Calculated properties

At the DFT (r2SCAN) level, nickel on the gallium sublattice at the Ga core of an undissociated 60° perfect dislocation in gallium phosphide in F-43m, no. 216 (Burgers vector 1/2⟨110⟩, line along ⟨110⟩, glide plane (111), core structure: glide set, with a 5/7 ring and a single period, one defect per 15.4 Å of line) (remark: this method missed its lab check in Si) shows a binding energy to the dislocation (positive = attractive) for a mid-gap Fermi level, charge state 0 at the core and -1 in the bulk of 0.46 eV, a defect–dislocation interaction energy at defect charge q = 0, with attraction counted as positive of 0.92 eV, a defect–dislocation interaction energy at defect charge q = -1, with attraction counted as positive of 0.63 eV and a defect–dislocation interaction energy at defect charge q = -2, with attraction counted as positive of 1.01 eV. At the dielectric-dependent r2SCAN hybrid on r2SCAN geometries level, O_As at the B core of the 90° Shockley partial dislocation in boron arsenide in F-43m, no. 216 (Burgers vector 1/6⟨112⟩, line along ⟨110⟩, glide plane (111), core structure: glide set, with the double-period reconstruction, one defect per 13.5 Å of line) (remark: the same calculation in r2SCAN missed its lab check in Si; includes the potential of a charged line, which depends on the cell; an electronic state is unsure) shows a binding energy to the dislocation (positive = attractive) for a mid-gap Fermi level, charge state +1 at the core and 0 in the bulk of 2.02 eV. According to DFT (r2SCAN), Cr on Si's site at the C core of the Lomer edge dislocation in SiC in F-43m (Burgers vector 1/2⟨110⟩, line along ⟨110⟩, glide plane (001), core structure: 5/7 ring, one defect per 12.3 Å of line) (remark: this method missed its lab check in Si; the crystal between the cell's cores is strongly sheared) has a defect–dislocation binding energy at E_F = E_V + 0.34 eV, positive for attraction of 0.69 eV and a defect–dislocation binding energy at E_F = E_V + 1.66 eV, positive for attraction of 1.10 eV. According to DFT (r2SCAN), oxygen on the arsenic sublattice at the As-core Lomer dislocation in gallium arsenide in F-43m, no. 216 (Burgers vector 1/2⟨110⟩, line along ⟨110⟩, glide plane (001), core structure: 5/7 ring, one defect per 16.0 Å of line) (remark: this method missed its lab check in Si; the clean dislocation would itself be charged; includes the potential of a charged line, which depends on the cell; the crystal between the cell's cores is strongly sheared) has a defect–dislocation interaction energy at defect charge q = +1, with attraction counted as positive of 1.43 eV. According to r2SCAN on PBEsol geometries, substitutional Mo (Ta site) at the 1/2⟨111⟩ dislocation of edge character in tantalum in Im-3m, no. 229 (Burgers vector 1/2⟨111⟩, line along ⟨112⟩, glide plane (110), one defect per 8.0 Å of line) (remark: this method missed its lab check) has a defect–dislocation binding energy, positive for attraction of 0.12 eV. According to DFT (PBEsol), substitutional Mn (Ag site) at the 1/2⟨110⟩ dislocation of edge character in silver in Fm-3m, no. 225 (Burgers vector 1/2⟨110⟩, line along ⟨112⟩, glide plane (111), one defect per 9.9 Å of line) (remark: the same calculation in r2SCAN missed its lab check; only the best place tried, as it's hardly bound or is repelled) has a defect–dislocation binding energy, positive for attraction of 0.01 eV. At the DFT (r2SCAN) level, Cd_Ga at the perfect basal screw dislocation in gallium nitride in P63mc, no. 186 (Burgers vector 1/3⟨11-20⟩, line along ⟨11-20⟩, core structure: shuffle set, in the middle of a six-membered ring, one defect per 12.7 Å of line) (remark: this method missed its lab check in Si) shows a defect–dislocation interaction energy at defect charge q = -1, with attraction counted as positive of 1.14 eV and a defect–dislocation interaction energy at defect charge q = 0, with attraction counted as positive of 1.55 eV. At the DFT (r2SCAN) level, Na_Zn at a c-type screw threading dislocation in zinc oxide in P63mc, no. 186 (Burgers vector [0001], line along [0001], lowest core structure found, one defect per 10.4 Å of line) (remark: this method missed its lab check in Si) shows a defect–dislocation interaction energy at defect charge q = -1, with attraction counted as positive of 1.37 eV. According to DFT (r2SCAN), Y_Al at a c-type screw threading dislocation in aluminum nitride in P63mc, no. 186 (Burgers vector [0001], line along [0001], lowest core structure found, one defect per 10.0 Å of line) (remark: this method missed its lab check in Si) has a defect–dislocation interaction energy at defect charge q = 0, with attraction counted as positive of 4.11 eV. At the DFT (PBEsol) level, interstitial S at the 1/2⟨111⟩ screw dislocation in Nb in Im-3m (Burgers vector 1/2⟨111⟩, line along ⟨111⟩, one defect per 8.5 Å of line) (remark: the same calculation in r2SCAN missed its lab check in other metals) shows a defect–dislocation binding energy, positive for attraction of 0.63 eV. At the HSE06 on r2SCAN geometries level, Pt on Ge's site at the 90° Shockley partial in Ge in Fd-3m (Burgers vector 1/6⟨112⟩, line along ⟨110⟩, glide plane (111), core structure: glide set, with the double-period reconstruction, one defect per 16.1 Å of line) (remark: the same calculation in r2SCAN missed its lab check in Si; an electronic state is unsure) shows a defect–dislocation binding energy at E_F = E_V + 0.04 eV, positive for attraction of 0.94 eV and a defect–dislocation binding energy at E_F = E_V + 0.61 eV, positive for attraction of 1.42 eV. According to DFT (r2SCAN), substitutional Sb on the Al site at the Al-core 30° Shockley partial in aluminum antimonide in F-43m, no. 216 (Burgers vector 1/6⟨112⟩, line along ⟨110⟩, glide plane (111), core structure: glide set, with its core atoms paired along the line, one defect per 17.5 Å of line) (remark: this method missed its lab check in Si; includes the potential of a charged line, which depends on the cell) has a defect–dislocation interaction energy at defect charge q = +1, with attraction counted as positive of 1.10 eV and a defect–dislocation interaction energy at defect charge q = +2, with attraction counted as positive of 1.45 eV. According to HSE06 on r2SCAN geometries, O_i at the 30° P-core Shockley partial in indium phosphide in F-43m, no. 216 (Burgers vector 1/6⟨112⟩, line along ⟨110⟩, glide plane (111), core structure: glide set, with its core atoms paired along the line, one defect per 16.7 Å of line) (remark: the same calculation in r2SCAN missed its lab check in Si) has a defect–dislocation interaction energy at defect charge q = 0, with attraction counted as positive of 0.87 eV. At the DFT (r2SCAN) level, S_Si at the 60° perfect dislocation in silicon in Fd-3m, no. 227 (Burgers vector 1/2⟨110⟩, line along ⟨110⟩, glide plane (111), core structure: glide set, with a 5/7 ring and its core atoms paired along the line, one defect per 15.4 Å of line) (remark: this method missed its lab check) shows a defect–dislocation binding energy at E_F = E_V + 0.21 eV, positive for attraction of 1.56 eV and a defect–dislocation binding energy at E_F = E_V + 0.34 eV, positive for attraction of 1.71 eV. At the DFT (r2SCAN) level, arsenic on the aluminum sublattice at the Al core of an undissociated 60° perfect dislocation in aluminum arsenide in F-43m, no. 216 (Burgers vector 1/2⟨110⟩, line along ⟨110⟩, glide plane (111), core structure: glide set, with a 5/7 ring and a single period, one defect per 16.1 Å of line) (remark: this method missed its lab check in Si) shows a binding energy to the dislocation (positive = attractive) for a mid-gap Fermi level, charge state 0 at the core and +1 in the bulk of 3.04 eV and a defect–dislocation interaction energy at defect charge q = 0, with attraction counted as positive of 3.00 eV. At the r2SCAN on PBEsol geometries level, Cr on Zr's site at the prismatic ⟨a⟩ edge dislocation in Zr in P63/mmc (Burgers vector 1/3⟨11-20⟩, line along [0001], glide plane (1-100), one defect per 10.2 Å of line) (remark: this method missed its lab check in other metals; relaxed with another moment than this method's) shows a defect–dislocation binding energy, positive for attraction of 0.20 eV. According to HSE06 on r2SCAN geometries, interstitial Na at the Cd core of the Frank partial of interstitial type in cadmium telluride in F-43m, no. 216 (Burgers vector 1/3⟨111⟩, line along ⟨110⟩, fault plane (111), lowest core structure found, one defect per 18.5 Å of line) (remark: the same calculation in r2SCAN missed its lab check in Si; the core shifts or is rebuilt, so it depends on the defects' spacing; includes the potential of a charged line, which depends on the cell) has a defect–dislocation binding energy at E_F = E_V + 0.93 eV, positive for attraction of 0.50 eV and a defect–dislocation binding energy at E_F = E_V + 1.49 eV, positive for attraction of 0.52 eV. At the r2SCAN on PBEsol geometries level, substitutional Hf (Au site) at the 1/2⟨110⟩ dislocation of 60° character in gold in Fm-3m, no. 225 (Burgers vector 1/2⟨110⟩, line along ⟨110⟩, glide plane (111), one defect per 8.7 Å of line) (remark: this method missed its lab check in other metals; only the best place tried, as it's hardly bound or is repelled) shows a defect–dislocation binding energy, positive for attraction of -0.03 eV. According to HSE06 on r2SCAN geometries, a vacant Zn site at the Zn-core 30° Shockley partial dislocation in zinc selenide in F-43m, no. 216 (Burgers vector 1/6⟨112⟩, line along ⟨110⟩, glide plane (111), core structure: glide set, unreconstructed, one defect per 16.0 Å of line) (remark: the same calculation in r2SCAN missed its lab check in Si; includes the potential of a charged line, which depends on the cell) has a defect–dislocation interaction energy at defect charge q = -2, with attraction counted as positive of 1.82 eV.